Simulation summary

With GGA-PBE, we obtain for CsCl-type RbBr in Pm-3m (+0.75% uniaxial strain along [110]) (remark: doubtful) an orientationally averaged effective hole mass (harmonic average) of 1.298 m₀. With optB86b-vdW, we obtain for hexagonal B2NP in P-6m2 an orientationally averaged effective hole mass (harmonic average) of 0.118 m₀. With r²SCAN+D3(BJ), we obtain for orthorhombic SiSe2 in Ibam (ε_biax = -0.5% in the (100) plane) an orientationally averaged effective hole mass (harmonic average) of 1.299 m₀, an energy difference ΔE with respect to the unstrained lattice of 0.292 meV atom⁻¹ and an average in-plane normal stress (+ tensile, − compressive) of -0.302 GPa. Calculations on AlIn3P4 in P-43m with GGA-PBEsol yield an orientationally averaged effective hole mass (harmonic average) of 0.223 m₀. With GGA-PBE, we obtain for MgCdTe2 in R3m (-3% biaxial strain in the (0001) plane) an orientationally averaged effective hole mass (harmonic average) of 0.268 m₀. Calculations on PbSrHf2O6 in P4/mmm with GGA-PBEsol (remark: doubtful) yield an orientationally averaged effective hole mass (harmonic average) of 1.474 m₀. Calculations on tetragonal GeSi5N8 in I-4 (ε_biax = +4.5% in the (100) plane) with r²SCAN+D3(BJ)-ATM (remark: doubtful) yield an orientationally averaged effective hole mass (harmonic average) of 1.395 m₀. With GGA-PBE, we obtain for trigonal AlInSb2 in P3m1 an orientationally averaged effective hole mass (harmonic average) of 0.098 m₀.